Calculated properties

ωB97M-V//r2SCAN+rVV10 run on HfF4(100) with one added HfF4 unit, reaction Hf(OCH3)4* → Hf(OCH3)4(g) at the added Hf atom (originally bonded to 6 F), 1.52 nm² cell (remark: not checked against measurements) finished: energy required for desorption of the etch product = 3.46 eV
RPBE run on a single N adatom on bare TaC(100) (remark: the same calculation in r2SCAN+rVV10 missed its lab check on barriers) finished: lowest hopping diffusion barrier = 1.418 eV
PBEsol on rescaled r2SCAN geometries run on orthorhombic SiTi (Pnma), V_Si–Br complex (remark: not checked against measurements; the lowest interstitial has a host atom off its site, which may take a high barrier to reach; in the undisturbed crystal it would dissolve less, bind to vacancies more strongly and perhaps move faster; the small cell strains the interstitial, raising its energy) finished: log10 of the vacancy-to-host-atom ratio at which half of the bromine is trapped at 100 °C = -84.9, log10 of the vacancy-to-host-atom ratio at which half of the bromine is trapped at 400 °C = -47.0, log10 of the vacancy-to-host-atom ratio at which half of the bromine is trapped at 800 °C = -29.4
rev-vdW-DF2 run on SiOC(CF3)(CHC(CF3)(O)) adsorbed on the Ir(100) surface (remark: this method missed its lab check; some starts fell apart, so it may be short-lived) finished: E_form relative to H2O, CH4, SiH4, HF and H2 gases = 5.90 eV
B3LYP-D4/C-PCM run on AlN model cluster AlCl2(H2O)-NHAl(OH)2(H2O) at the first transition state of its aluminum–nitrogen bond cleavage by HF in aqueous medium, 3 further explicit waters, etchant at 1 mol/L, a path on which the metal first binds the new group; at this point: Al-F forms and H transfer finished: Al–N distance to the leaving group = 1.924 Å, modulus of the imaginary frequency ωi = 184 cm⁻¹, bond-forming Al–F distance = 2.313 Å, attack angle relative to the bond to the leaving group = 79 deg
DFT-HSE06 run on hexagonal La2O3, hafnium at the lanthanum position next to strontium at the lanthanum position (Hf_La–Sr_La), most stable geometry for each charge state (remark: depends on the cell's size; not checked against measurements) finished: charge-state -2 relaxation volume, Fermi level pinned to the valence band edge = 8.1 Å^3, ΔV_rel (q = -2, EF = EC) = 6.4 Å^3
DD-PBE0 on HSE06 geometries run on baddeleyite (O2Zr), germanium at the zirconium position next to lanthanum at the zirconium position (Ge_Zr–La_Zr), charge 0, spin 1/2, about C1 symmetry, nucleus: Ge with 6 O at 1.87 to 2.03 Å, part of the defect, 2.92 Å from the atom with the most spin (remark: a lower, rearranged state exists) finished: e²qQ/h of ⁷³Ge = 5.68 MHz, spin-up minus spin-down electron count in the atom's Voronoi cell = -0.004 electrons
r2SCAN+rVV10 run on 0.8 O per nm² adsorbed on Ge(100)-(2×1) with both atoms of every dimer singly capped by H, removal of one surface atom as Ge(g), lateral cell area of 1.28 nm² (remark: not checked against measurements; an upper bound) finished: energy of removal at the most favourable site found, using surface ligands where any are needed = 5.36 eV
rev-vdW-DF2//r2SCAN+rVV10 run on CuI (bulk) (F-43m), etch reaction CuI(s) + 2 PMe3(g) → CuI(PMe3)2(g) (remark: only r2SCAN+rVV10 has a lab check's verdict) finished: overall energy of reaction per atom etched = -0.79 eV
rev-vdW-DF2 run on pristine Ta(110), ordered monolayer of the alcohol C8H18O (R-OH → RO* + ½ H2, R = octyl), 3.72 × 10¹⁴ molecules/cm², 2 per cell (remark: not checked against measurements) finished: ΔE_rxn per molecule (vs uncoated surface + gas, negative if favourable) = -2.81 eV, area-normalised energy of reaction between the uncoated substrate and the vapour (negative when exothermic) = -10.4 eV/nm², bare-substrate work function = 4.99 eV
r2SCAN+rVV10 run on free-standing (101)-oriented anatase TiO2 film (I41/amd, 6 cation layers thick), 2×1 cell with bare faces: 1 Mg substituted for Ti, 1 V_O, 39 Å² cell, dopant layer = 2nd cation layer from the surface (remark: not checked against measurements; the k-mesh can miss a band edge) finished: ionization energy (IE) on the side nearer the dopant atoms = 7.26 eV, ionisation potential of the surface furthest from the dopants = 7.64 eV, E_vac − E_CBM at the surface near the dopants = 4.63 eV, electron affinity (E_vac − EC), far face = 5.00 eV, calculated band gap Eg (counting any surface states) = 2.63 eV
r2SCAN molecular dynamics run on initially bare Mo(110), then modified (added H: 10.7 per nm²), recoil ejection of MoH from the surface, kick along the outward normal to the group MoH as a whole with ligands that it shared with its neighbours, which has 10 Mo-Mo, 2 Mo-H and 2 H-Mo bonds to the surface and whose Mo lies 1.06 Å below the highest atom, 0.84 nm² cell at 0 K, one trajectory after a recoil of 8.915 eV, the departing fragment being the kicked atoms with any ligands that hung on them, less any that have broken away finished: departing fragment's kinetic energy normal to the surface at 13.89 fs = 7.55 eV, departing fragment's kinetic energy normal to the surface at 27.09 fs = 6.03 eV, departing fragment's kinetic energy normal to the surface at 40.98 fs = 5.06 eV, departing fragment's kinetic energy normal to the surface at 57.6 fs = 3.82 eV, departing fragment's kinetic energy normal to the surface at 77.4 fs = 2.68 eV, departing fragment's kinetic energy normal to the surface at 101.6 fs = 1.70 eV